Simulation summary

PdTeBr6 (C2/c, No. 15) by HSE06 → theoretical energy band gap 1.9 eV
Ra2OSe (Pmmn) by HSE06 → theoretical energy band gap 2.9 eV
KRh2PS (Pnma, No. 62) by HSE06 → theoretical energy band gap 0.0 eV
ScMgRuCu (F-43m, No. 216) by r2SCAN → theoretical energy band gap 0.0 eV
LuWO4Cl (P-1, No. 2) by HSE06 → theoretical energy band gap 4.8 eV
Ho2(BF4)3F3 (C2, No. 5) by HSE06 (remark: 4f levels left out) → theoretical energy band gap 9.8 eV
vaterite CaCO3 (Ama2 model) by HSE06 → theoretical energy band gap 6.6 eV
Hg2AuSe2F (C2/m) by HSE06 → theoretical energy band gap 3.1 eV
PtGe2I6 (Fdd2, No. 43) by r2SCAN+rVV10 → theoretical energy band gap 0.4 eV
RbCuS (P63/mmc) by r2SCAN+rVV10 → theoretical energy band gap 0.8 eV
Cs2AuClF8 (Immm, No. 71) by HSE06 → theoretical energy band gap 4.6 eV
CaAuPb (F-43m, No. 216) by r2SCAN → theoretical energy band gap 0.0 eV